First-principles data

Q: What does PET-OMat-S+D3(BJ) (machine-learned potential) give for Sb substituting for S (site 2 of 5) in Hf2Sn2S5Se3 [Pm] (1 in 10)?
A: The substitution energy is 3.1 eV.

Task: estimate the r2SCAN meta-GGA result for Sr substituting for La in LaSbO4 [C2/c] (1 in 8).
Answer: substitution energy 4.2 eV

Q: What does GAM give for a strontium-for-lanthanum substitution (site 1 of 2) in La$_3$Pd$_{12}$Ti [P4/mmm, no. 123] (1 in 6)?
A: The substitution energy is 1.6 eV.

Task: estimate the PBEsol+D3 result for a germanium-for-aluminum substitution (site 2 of 7) in Al$_7$As$_4$P$_3$ [R3m, no. 160] (1 in 21) (remark: doubtful: it includes the strain energy of another functional's geometry).
Answer: substitution energy 1.7 eV

Q: What does DFT-LDA give for a tungsten-for-vanadium substitution in AlB2-type B$_2$V (1 in 8) (remark: doubtful: it includes the strain energy of another functional's geometry)?
A: The substitution energy is 1.8 eV.

Task: estimate the DFT-LDA result for Y substituting for In in Bi2Te3-type In2Te3 [R-3m] (1 in 14) (remark: doubtful: it includes the strain energy of another functional's geometry).
Answer: substitution energy -1.9 eV

Q: What does r2SCAN meta-GGA give for Cl substituting for Te in Sr2TeI2 [P-3m1] (1 in 7) (remark: doubtful: it includes the strain energy of another functional's geometry)?
A: The substitution energy is 0.7 eV.

Q: What does r2SCAN+SOC give for Al substituting for Si in CaZn2Si2 [I4/mmm] (1 in 10) (remark: doubtful: it includes the strain energy of another functional's geometry)?
A: The substitution energy is 0.0 eV.

Task: estimate the SevenNet-l3i5 (machine-learned potential) result for a rubidium-for-barium substitution in BaBi$_3$Ti [P6$_3$/mmc, no. 194] (1 in 6).
Answer: substitution energy 1.3 eV

Task: estimate the PET-MAD-S 1.6 (machine-learned potential) result for a silicon-for-phosphorus substitution (site 3 of 6) in Al$_2$In$_5$NP$_6$ [P1, no. 1] (1 in 12).
Answer: substitution energy 2.2 eV

Q: What does PET-OMat-S (machine-learned potential) give for a lead-for-indium substitution in Au$_5$In [P4/mmm, no. 123] (1 in 4)?
A: The substitution energy is 0.6 eV.

Q: What does MACE-MPA-0 (machine-learned potential) give for a molybdenum-for-tantalum substitution in Ni$_3$Ta$_2$Zn [P6$_3$/mmc, no. 194] (1 in 12)?
A: The substitution energy is 0.0 eV.

Q: What does DFT (PBEsol) give for Te substituting for Se (next to 2 Sc and 4 Y) in YScSe2 [P4/mmm] (1 in 16)?
A: The substitution energy is 1.3 eV.

Task: estimate the PET-MAD-S 1.6 (machine-learned potential) result for a silicon-for-aluminum substitution (next to 6 Al, 6 Cu and 2 Ni) in Al$_5$Cu$_2$Ir$_2$Ni [Amm2, no. 38] (1 in 20).
Answer: substitution energy 0.9 eV

Task: estimate the PET-MAD-S 1.6 (machine-learned potential) result for a scandium-for-molybdenum substitution in MoN [P3m1, no. 156] (1 in 18).
Answer: substitution energy -3.6 eV

Task: estimate the HSE06 hybrid DFT result for a platinum-for-molybdenum substitution (10-fold site) in Al$_4$Mo [Cm, no. 8] (1 in 6).
Answer: substitution energy -0.9 eV

Q: What does PET-OMAD-S (machine-learned potential) give for a silicon-for-antimony substitution (site 1 of 3) in Al$_5$As$_3$GaSb$_3$ [Pmm2, no. 25] (1 in 6)?
A: The substitution energy is 0.9 eV.

Q: What does PET-OMat-S (machine-learned potential) give for a zirconium-for-scandium substitution (next to 10 Al and 3 Cu) in Al$_4$CuPdSc$_2$ [Amm2, no. 38] (1 in 8)?
A: The substitution energy is 0.1 eV.

Task: estimate the PET-OMAD-S (machine-learned potential) result for a lead-for-silver substitution in AgAlO$_2$ [P6$_3$/mmc, no. 194] (1 in 8).
Answer: substitution energy 0.4 eV

Q: What does MACE-MPA-0 (machine-learned potential) give for a magnesium-for-silicon substitution in orthorhombic PtSi (1 in 16)?
A: The substitution energy is -0.4 eV.

Q: What does r2SCAN meta-GGA give for a tin-for-iron substitution in AsFeO$_4$ [C2, no. 5] (1 in 4)?
A: The substitution energy is 1.1 eV.

Q: What does PET-MAD-S 1.6 (machine-learned potential) give for Mo substituting for Ti in Ti3Se4 [P63/m] (1 in 12)?
A: The substitution energy is 2.1 eV.

Task: estimate the DFT (PBEsol) result for a zinc-for-gold substitution in AuPd [C2/m, no. 12] (1 in 18).
Answer: substitution energy -1.1 eV

Task: estimate the HSE06 hybrid DFT result for Se substituting for Cl in K2SCl6 [Fm-3m] (1 in 24) (remark: doubtful: it includes the strain energy of another functional's geometry).
Answer: substitution energy 1.9 eV